Simulation summary

[r2SCAN+rVV10] vanadium molybdenum selenide (VMo3Se8) (P-6m2, no. 187): formation enthalpy = -0.8 eV/atom
[r2SCAN+U] Cd4Zn7CoMo12O48 (C2, no. 5): formation enthalpy = -1.8 eV/atom
[r2SCAN meta-GGA] hafnium titanium chromium arsenide (HfTiCr3As5) (R3m, no. 160): formation enthalpy = -0.7 eV/atom
[r2SCAN meta-GGA] Mg3Cd2O5 (R-3m): formation enthalpy = -2.2 eV/atom
[r2SCAN meta-GGA] Mn2PtAl intermetallic (Pm, no. 6): formation enthalpy = -0.5 eV/atom
[r2SCAN+U] NiWSiO6 (P21, no. 4): formation enthalpy = -2.3 eV/atom
[r2SCAN meta-GGA] samarium silver uranium oxide (SmAgUO5) (Pca21, no. 29): formation enthalpy = -2.9 eV/atom
[r2SCAN meta-GGA] lanthanum scandium nitride (LaSc2N3) (Imm2, no. 44): formation enthalpy = -1.9 eV/atom
[r2SCAN+U] lithium vanadium oxide (Li2V3O5) (P-1, no. 2): formation enthalpy = -2.4 eV/atom
[r2SCAN+rVV10] NiHf2GeTe5 (R-3m, no. 166): formation enthalpy = -0.7 eV/atom
[r2SCAN meta-GGA] V6SbP (Pmna): formation enthalpy = -0.5 eV/atom
[r2SCAN+rVV10] lanthanum gadolinium oxide (La3GdO) (Pm-3m, no. 221): formation enthalpy = -1.3 eV/atom